Computed values

monoclinic Ca3Ir2Si4 (C2/m), Na substitutional on Ca (8-fold site), 1/9 substitution by r²SCAN → substitution energy 1.29 eV
Tl2TeCl2Br4 (C2/m), Pb substituting for Tl, 1 in 8 by HSE (remark: doubtful: it includes the strain energy of another functional's geometry) → substitution energy 1.23 eV
orthorhombic Cu2SiS3 (Fdd2), I substitutional on S (site 3 of 3), 1/12 substitution by HSE → substitution energy 2.27 eV
tetragonal CsMg2Zn2As3 (P-4m2), Ba substitutional on Cs, 1/4 substitution by PBEsol+D3(BJ) (remark: doubtful: it includes the strain energy of another functional's geometry) → substitution energy -0.48 eV
Ga3Al2BAs6 (P1), Si substituting for Al (site 1 of 2), 1 in 4 by DFT-LDA (remark: doubtful: it includes the strain energy of another functional's geometry) → substitution energy 1.57 eV
YCu6Ga6 (C2/m), Si substituting for Ga (site 3 of 3), 1 in 12 by GGA-PBEsol → substitution energy 0.16 eV
PtMn (P4/mmm), Cr substituting for Pt, 1 in 16 by mBEEF (remark: doubtful: it includes the strain energy of another functional's geometry) → substitution energy 1.71 eV
monoclinic Ta2PdS6 (C2/m), Ru substitutional on Ta, 1/6 substitution by r²SCAN+D3(BJ)+SOC → substitution energy 3.47 eV
Mg2YPd5 (I4/mmm), Cd substituting for Mg, 1 in 8 by PET-OMAD-S (machine-learned potential) → substitution energy 0.54 eV
MoMnGaC (P-3m1), Ge substituting for Ga, 1 in 8 by PET-OMat-S (machine-learned potential) → substitution energy 0.18 eV
Fe4NiAl5 (P4/mmm), Au substituting for Ni, 1 in 4 by PET-OMat-S (machine-learned potential) → substitution energy 0.70 eV
ThCr2Si2-type NpCo2Si2, As substitutional on Si, 1/10 substitution by vdW-DF2 (remark: not the ground state; doubtful: it includes the strain energy of another functional's geometry) → substitution energy 0.37 eV